We ran r2SCAN+rVV10 on a neutral nickel interstitial (Ni_i) in Y2Ir3NiAl4 (P-4m2) (30-atom cell, from the pure elements) (remark: doubtful: it includes the strain energy of another functional's geometry) and found that its energy of formation is 1.00 eV.

When the neutral bismuth vacancy (V_Bi) in Sr2Bi2O5 (P21/c) (36-atom cell, from the pure elements) is calculated with HSE06 (remark: doubtful: it includes the strain energy of another functional's geometry), the energy of formation is 4.91 eV.

We ran HSE06 on the neutral nitrogen vacancy (V_N) in Ca2IrCuN (P4/mmm) (30-atom cell, from the pure elements) (remark: doubtful: it includes the strain energy of another functional's geometry) and found that its energy of formation is 2.83 eV.

When the neutral oxygen vacancy (V_O) (site 1 of 2) in AgBO2 (C2/m) (32-atom cell, from the pure elements) is calculated with r2SCAN+D4, the energy of formation is 5.11 eV.

When the neutral antimony vacancy (V_Sb) in Rh2Sb (Pnma) (24-atom cell, Rh-rich) is calculated with PET-MAD-S 1.6 (machine-learned potential), the energy of formation is 2.36 eV.

When the neutral tellurium vacancy (V_Te) (4-fold site) in Sr2Bi2O2Te3 (C2/m) (27-atom cell, from the pure elements) is calculated with BEEF-vdW (remark: doubtful: it includes the strain energy of another functional's geometry), the energy of formation is 1.58 eV.

We ran PBEsol on the neutral strontium vacancy (V_Sr) in SrY2Al9 (R-3m) (48-atom cell, from the pure elements) and found that its energy of formation is 2.09 eV.

We ran MACE-MPA-0 (machine-learned potential) on the neutral magnesium vacancy (V_Mg) in Mg2Pt3Pd8 (P-1) (26-atom cell, from the pure elements) and found that its energy of formation is 3.26 eV.